First-principles data

ZrCu2As2 (P-3m1), (0001) surface by r2SCAN → surface energy 0.53 J/m²
Hf1 N1 O1 Rb1 (P4/nmm), face: (0 0 1) by a learned potential, on slabs that it relaxed and DFT didn't → mean surface energy of the equilibrium shape, from slabs that a learned potential relaxed and DFT didn't 0.56 J/m², share of the equilibrium shape on its main form of face, from slabs that a learned potential relaxed and DFT didn't 65 %, flatness of the equilibrium shape, from slabs that a learned potential relaxed and DFT didn't 3.63, elongation of the equilibrium shape, from slabs that a learned potential relaxed and DFT didn't 1, sphericity of the equilibrium shape, from slabs that a learned potential relaxed and DFT didn't 0.67, share of the equilibrium shape on {001}, from slabs that a learned potential relaxed and DFT didn't 65 %
Cs16 Pb1 Se24 Th7 (Cm) by HSE06 → volume 38.6 Å³ per atom
Co3IrGe3Sb6Se3 (R3) by r2SCAN+rVV10 → magnetic moment 0.00 μB per atom
In7GeCAs7S32 (P1), no spin by r2SCAN+rVV10 → formation energy -0.25 eV per atom
Co3 Ni5 (P-6m2) by r2SCAN → largest atomic moment 2.02 μB, magnetisation 1.29 T, size of the spin polarisation at Fermi level 71 %, lead of parallel spins over the best other order 96 meV per magnetic atom
Bi1 Tb1 Te1 (P4/nmm), point defect H_i by r2SCAN+rVV10 (remark: in a cell of 12 atoms) → binding energy of one added H atom -0.74 eV, volume that one added H atom takes up 4.4 Å³
Al1 Ir2 Mg1 (Fm-3m), (210) facet by r2SCAN → work function 4.27 eV
ScI2Cl (C2/m) by r2SCAN+rVV10 → bulk modulus 13 GPa
Al1 Ga2 In1 O6 (Pna21) by G0W0@r2SCAN → calculated band gap by G0W0 4.98 eV
Co3 Ni2 Pt1 (C2/m) by r2SCAN → formation energy -0.06 eV per atom
Li3Ni2Zn8 (I-43m), (100) surface, no spin by r2SCAN → work function 3.54 eV